DFT-PBEsol predicts that orthorhombic Cu2MgSiTe4 (space group Pmn21) has an atomic volume of 27 Å3/atom.
WC gives trigonal ordered Ba0.75Sr0.25Si2 (space group P-3m1) (remark: doubtful: it includes the strain energy of another functional's geometry) an E_mix (ref. BaSi2 and SrSi2, both P-3m1) of 2.944 meV/atom.
SG4 predicts that monoclinic C4Si3W(010) surface (space group Cm) (7.7-Å-thick slab) has a mean density of states in a window of roughly ±0.2 eV centred on E_F of 0.281 states/eV per atom.
HSE12 predicts that hexagonal FrLuS2(11-20) surface (space group P63/mmc) (7.9-Å-thick slab) has a calculated smallest direct gap of 3.441 eV.
hybrid DFT (HSE06) gives the (100) surface of BaCuBSe3 (space group C2/m) (15.4 Å film) (remark: doubtful: it includes the strain energy of another functional's geometry) a γ_surf of 0.3 J/m².
r2SCAN+SOC predicts that Pt4Zn3Au (space group Fmm2) has an atomic volume of 15 Å3/atom.
WC predicts that a thin film exposing the (100) face of CrTa4 (~7 Å thick ({210} of the parent cubic lattice)) has a mean density of states in a window of roughly ±0.2 eV centred on E_F of 1.166 states/eV per atom.
DFT-PBEsol gives orthorhombic B4Lu2Rh5 (space group Fmmm) a mean density of states in a window of roughly ±0.4 eV centred on E_F of 0.311 states/eV per atom, a shear modulus (VRH average) of 98.46 GPa, a Young's modulus (Voigt–Reuss–Hill average) of 255.0 GPa, a maximum phonon frequency at Γ (simulation cell) of 796.2 cm^-1, an isotropic Poisson ratio (VRH) of 0.295 and a polycrystalline longitudinal elastic wave velocity v_l of 5.660 km/s.
DFT (r2SCAN) gives P substituting for N (next to 3 Ta and 3 Ti) in Ti2TaW2N5 (space group P3m1) (1 in 20) an a-axis lattice constant of 2.917 Å, a unit-cell parameter c of 14.10 Å, an average distance from the dopant site to its 6 nearest neighbors of 2.315 Å and a change in cell volume per atom of 2.675 %.
DFT (r2SCAN) predicts that Cr substituting for Ta in Ta2O5 (space group Pmmn) (12.5% Cr) (remark: doubtful: differences from other cells or methods may come from unequal k-meshes, smearings or other settings) has a largest local magnetic moment (spin contribution) of 0.944 μB.
DFT (r2SCAN) gives the (11-20) surface of Cs4ZnAs2 (space group R-3m) (15.4 Å film) a γ_surf of 0.2 J/m².
DFT (r2SCAN) predicts that a Se_Cd center in cubic cadmium oxide (space group Fm-3m) (1 of 16 replaced) has an a-axis lattice constant of 4.751 Å, an average distance from the dopant site to its 6 nearest neighbors of 2.191 Å and a change in cell volume per atom of 2.916 %.
DFT-PBEsol predicts that a Zn_Ga center (next to 5 Ga) in tetragonal BaCoGa6 (space group P4/mmm) (x_Zn = 16.7%) has a mean density of states in a window of roughly ±0.4 eV centred on E_F of 0.562 states/eV per atom.
DFT-PBEsol gives orthorhombic C3FeLa3(001) surface (space group Cmcm) (5.4-Å-thick slab) a work function Φ of 2.5 eV.
r2SCAN+rVV10 predicts that monoclinic ordered ScZr1.5Ti0.5NbC4 (space group C2/m) has a formation energy of -0.9 eV atom⁻¹.
DD-RSH-CAM gives a P_Zn center (site 1 of 2) in α-zinc orthovanadate (1 of 6 replaced) (remark: doubtful: the k-mesh, or the interpolation on it, may be too coarse) a calculated highest occupied to lowest unoccupied eigenvalue gap of 0.728 eV.